Computed values

TiAl$_2$, thin film exposing the (001) face, roughly 12 Å in thickness, outermost Al sites occupied by Si
functional: WC
work function: 3.95 eV

C40 moly disilicide, (0001) facet, 6.6 Å slab
functional: DFT-PBE
work function: 4.16 eV
observed: MoSi2 (I4/mmm): work function = 4.73 eV

tetragonal Hf$_2$CN [P4/mmm, tetragonal], (110) facet, 9.1 Å slab
functional: DFT-PBEsol
work function: 2.84 eV

tetragonal RhCoAl$_2$ [P4/mmm, tetragonal], (110) facet, 8.3 Å slab
functional: DFT-PBE
work function: 4.84 eV

tetragonal HfZr$_2$N$_3$ [I4/mmm, tetragonal], (110) facet, 6.9 Å slab
functional: DFT-PBE
work function: 2.24 eV

rhombohedral Si$_2$CGe [R3m, rhombohedral], (11$\bar{2}$0) facet, 8.5 Å slab
functional: DFT-PBEsol
work function: 4.54 eV

hexagonal NbMoB$_4$ [P6/mmm, hexagonal], (11$\bar{2}$0) facet, 4.6 Å slab
functional: DFT-PBEsol
work function: 5.09 eV

FeBr$_2$ (iron dibromide), 2D form
functional: HSEsol
remark: doubtful: this k-mesh is coarse for a metal
work function: 5.36 eV

orthorhombic ordered MoAs$_{0.5}$P$_{0.5}$ [Pmn2$_1$, orthorhombic], (100) facet, 4.9 Å slab
functional: DFT-r2SCAN
work function: 4.58 eV

HfSn, thin film exposing the (11$\bar{2}$0) face, thickness t ≈ 8 Å
functional: DFT-PBEsol
work function: 3.74 eV

L21 FeCo$_2$Ge, (110) facet, 8.0 Å slab
functional: DFT-PBEsol
work function: 4.83 eV

Ti4NbN5 [I4/m], (100) surface, 10.2 Å film
functional: DFT-PBE
work function: 2.98 eV

orthorhombic CoPtGeSi [Pmn2$_1$, orthorhombic], (100) facet, 3.5 Å slab
functional: DFT-PBEsol
work function: 4.72 eV

AlVC2 [P63mc], (10-10) surface, 11.4 Å film
functional: DFT (LDA)
remark: doubtful
work function: 5.42 eV

orthorhombic Ti$_3$CoPd$_2$Ge$_3$ [Amm2, orthorhombic], (110) facet, 3.5 Å slab
functional: DFT-r2SCAN
work function: 4.24 eV

MnFePdSi, thin film exposing the (110) face, roughly 8 Å in thickness, outermost Fe sites occupied by Co
functional: DFT-r2SCAN
work function: 4.53 eV

monoclinic ordered Zr$_{0.5}$Ti$_{0.5}$Si [P2$_1$/m, monoclinic], (010) facet, 7.4 Å slab
functional: DFT-r2SCAN
work function: 3.72 eV

CoNiCu [P3m1], (11-20) surface, 3.8 Å film
functional: DFT-PBE
work function: 4.39 eV

eta-AuSn$_4$ [Ccce, orthorhombic], (110) facet, 8.7 Å slab
functional: DFT-PBE
work function: 4.11 eV

cubic VPt$_3$ [Pm$\bar{3}$m, cubic], (111) facet, 13.6 Å slab
functional: DFT-r2SCAN
work function: 5.18 eV

tetragonal WSi2 [I4/mmm], (110) surface, 13.6 Å film
functional: DFT-PBEsol
work function: 4.41 eV
observed: WSi2 (I4/mmm): work function = 4.62 eV

ordered Hf$_{0.5}$Zr$_{0.5}$Se$_{0.25}$S$_{0.75}$Te, 2D form
functional: DFT-PBE
work function: 4.90 eV

monoclinic NbSnS$_4$ [P2/m, monoclinic], 2D form, layer count 1
functional: optB88-vdW
work function: 6.18 eV

trigonal LiAuSn$_2$ [P$\bar{3}$m1, trigonal], (10$\bar{1}$0) facet, 3.8 Å slab
functional: DFT-r2SCAN
work function: 4.31 eV